According to WC, zinc-blende ZnS in F-43m ((001) plane strained biaxially by +3%, remaining dimensions unchanged) has a calculated band gap Eg of 1.75 eV. In experiments on unstrained ZnS (β, F-43m), the band gap is 3.6 eV (0 K). At the DFT-PBEsol level, O3-NaCoO2 in R-3m (remark: doubtful) shows a calculated band gap Eg of 0.94 eV. At the DFT-PBEsol level, TiTaN2 in P-6m2 shows a calculated band gap Eg of 0.00 eV. According to GW (G0W0@PBEsol), zinc-blende ZnSe has a calculated band gap Eg of 2.33 eV. In the lab, it shows a band gap of 2.7 eV (bulk). According to DFT (LDA), BaCu2S2 in I4/mmm has a calculated band gap Eg of 0.41 eV. In the lab, BaCu2S2 (α, Pnma) shows a band gap of 2.3 eV. According to DFT-PBEsol, Rh3Pt in P-6m2 has a calculated band gap Eg of 0.00 eV. According to GFN1-xTB (tight binding), B4AsN3 in P-43m has a calculated band gap Eg of 3.79 eV. At the PBE+D3(BJ) level, wurtzite CdS in P63mc shows a calculated band gap Eg of 1.11 eV. Measurements on it find a band gap of 2.4 eV (295 K). According to r2SCAN+rVV10, YZrB4 in Pmmm has a calculated band gap Eg of 0.00 eV. According to DFT-PBE, WMo2Ru in Fm-3m has a calculated band gap Eg of 0.00 eV. According to GW (G0W0@PBE), ScInAlN3 in P3m1 has a calculated band gap Eg of 2.81 eV. According to DFT-PBE, gamma-ZrH (+2.25% shear deformation between [001] and [100]) has a calculated band gap Eg of 0.00 eV.